Calculated properties

Cr5AlSe8(111) in #216, top layer Cr, then 4 Se / r2SCAN meta-GGA / workfunction: 6.10 eV
RuO3 (ruthenium(VI) oxide) in #182, (10-10) facet, top layer half a layer of O, then RuO2 / r2SCAN meta-GGA / workfunction: 7.03 eV
PrMn4Al8 in I4/mmm, (101) surface, ending in half a plane of Al over PrMn2Al2 / r2SCAN meta-GGA / workfunction: 3.79 eV
GaCoMn(101) in #107, top layer half a layer of Mn, then Ga / r2SCAN meta-GGA / workfunction: 3.93 eV
K2NdP2S7 in P21/c, (10-3) surface, ending in KS (out of K4S8) over half a plane of S, PS, Nd, P, half a plane of S, K3S7 (out of K4S8) and 2 S / r2SCAN+rVV10 / workfunction: 4.07 eV
GaCuPd2Sc4(0001) in #166, top layer Sc, then Pd / r2SCAN meta-GGA / workfunction: 2.64 eV
IrMnLaSi2(001) in #119, top layer La, then Si / r2SCAN meta-GGA / workfunction: 2.46 eV
ZnNi4Ca2P3(001) in #115, top layer Ni, then ZnP / r2SCAN meta-GGA / workfunction: 4.22 eV